- titanium orthosilicate (P2), -3.6% uniaxial deformation along [010], cell otherwise fixed: HSE calculated VBM–CBM gap 5.36 eV
- simple cubic elemental antimony, pressurized to 1 GPa: DFT-LDA (remark: doubtful) N(E) within ~0.2 eV of EF 0.494 states/eV per atom
- InGa3S4 (P3m1): PBEsol+D3(BJ) hole effective mass (harmonic mean over directions) 0.340 m0
- TaSi2 (I4/mmm), on the lattice of ZrSi2: GGA-PBE lowest zone-center optical phonon frequency (negative if imaginary) 153.0 cm⁻¹
- c-zirconium(IV) oxide: PET-MAD-S 1.6 (machine-learned potential) longitudinal sound velocity vl (polycrystalline) 8.234 km/s, transverse wave speed cT in a polycrystalline solid 4.615 km/s, Debye temperature (elastic) 688.8 K; vs experiment: ZrO2 (phase not stated): longitudinal speed of sound 7020 m/s (ceramic, sample density 5.70 g/cm3), transverse speed of sound 3660 m/s (ceramic, sample density 5.70 g/cm3)
- GaAuS3 (C2/c): GGA-PBE electron band mass 0.51 m0
- aluminum orthotantalate (Cmc21): GGA-PBEsol (remark: doubtful) electron band mass 2.17 m0
- Zr2PtCu (P4/mmm): r2SCAN+SOC (remark: doubtful: it includes the strain energy of another functional's geometry) formation energy per atom -0.57 eV atom⁻¹